Calculated properties

crystal  space group  functional  remark  energy difference ΔE with respect to the P$\bar{3}$m1 phase [meV atom⁻¹]
AlNiPdHf  No. 187  LDA (VWN)  doubtful: it includes the strain energy of another functional's geometry  13.89
Pb$_2$AuPt  No. 166  hybrid DFT (HSE06)  doubtful: it includes the strain energy of another functional's geometry  128.5
ZnAs$_2$  No. 205  hybrid DFT (HSE06)  doubtful: it includes the strain energy of another functional's geometry  35.28
B1 MgTe  -  DFT (LDA)  doubtful: it includes the strain energy of another functional's geometry  -107.0
Ti6In2O  Fm-3m  SCAN  doubtful: it includes the strain energy of another functional's geometry  17.37